Computed values

Compound; Method; Energy from the start [eV]
SiC: 4H-SiC with 2 N and 1 H added, and 3 C removed, in charge state +1, structure 9d64c2; PBEsol; -2.30
Si: the Si(001) surface with 2 Br and 1 H added, and 2 Si removed, structure 5c6a05; PBEsol; -0.09